Calculated properties

We ran PET-OMat-S (machine-learned potential) on Pt6PbAl (space group P4/mmm) and found that its bulk modulus is 183 GPa.
When ordered Cs2AuAs0.5P0.5 (space group Amm2) is calculated with GGA-PBEsol, the volume is 34.4 Å³ per atom.